PBEsol run on orthorhombic WVO₅ [Pmc2₁] finished: ρ_calc = 4.796 g/cm3, nearest-neighbor distance averaged over all atoms = 1.778 Å, lattice parameter a = 3.443 Å, b lattice parameter = 5.454 Å, unit cell dimension c = 11.61 Å, average of the 5 shortest interatomic distances from the V site = 1.836 Å
PBEsol run on tetragonal MoCr₂O₉ [P4/mmm] finished: ρ_calc = 3.884 g/cm3, nearest-neighbor distance averaged over all atoms = 1.812 Å, lattice parameter a = 3.671 Å, unit cell dimension c = 10.91 Å, average of the 6 shortest interatomic distances from the Cr site = 1.817 Å
LDA run on Na2Cl3 [R-3c] finished: ρ_calc = 2.344 g/cm3, nearest-neighbor distance averaged over all atoms = 2.692 Å, lattice parameter a = 7.305 Å, unit cell dimension c = 14.01 Å, average of the 6 shortest interatomic distances from the Na site = 2.704 Å
PBE run on La2PbZrO6 [R-3] finished: ρ_calc = 6.640 g/cm3, nearest-neighbor distance averaged over all atoms = 2.217 Å, lattice parameter a = 6.224 Å, unit cell dimension c = 15.03 Å, average of the 6 shortest interatomic distances from the Zr site = 2.125 Å
PBEsol run on 4H-Au finished: ρ_calc = 19.26 g/cm3, nearest-neighbor distance averaged over all atoms = 2.866 Å, lattice parameter a = 2.866 Å, unit cell dimension c = 9.553 Å, average of the 12 shortest interatomic distances from the Au site = 2.885 Å [experiment: Au (fcc, Fm-3m): density 19.32 g/cm³ (273 K)]
r2SCAN run on orthorhombic SnCaS₂ [Cmmm] finished: ρ_calc = 3.873 g/cm3, nearest-neighbor distance averaged over all atoms = 2.875 Å, lattice parameter a = 5.750 Å, b lattice parameter = 5.778 Å, unit cell dimension c = 5.754 Å, average of the 6 shortest interatomic distances from the Ca site = 2.880 Å
PBE run on HfHgGa [P-6m2] finished: ρ_calc = 12.74 g/cm3, nearest-neighbor distance averaged over all atoms = 2.803 Å, lattice parameter a = 4.598 Å, unit cell dimension c = 3.194 Å, average of the 3 shortest interatomic distances from the Hg site = 2.655 Å
r2SCAN run on hexagonal Cu₅Ta [P6₃22] finished: ρ_calc = 10.87 g/cm3, nearest-neighbor distance averaged over all atoms = 2.564 Å, lattice parameter a = 4.512 Å, unit cell dimension c = 8.641 Å, average of the 12 shortest interatomic distances from the Ta site = 2.626 Å